First-principles data

Mn₂FeCo in I-4m2 by SevenNet-0 (machine-learned potential) → formation energy per atom 0.00 eV/atom
ZrRu₂Si₂, (100)-oriented slab, about 8 Å thick, orientation given in the ordered crystal's axes, with palladium in place of the outermost ruthenium by rMS-RPBEl → near-Fermi-level density of states (DOS, window half-width ≈ 0.2 eV) 0.584 states/eV per atom, spin polarization around the Fermi energy 13.10 %, maximum spin magnetic moment on a single atom 0.280 μB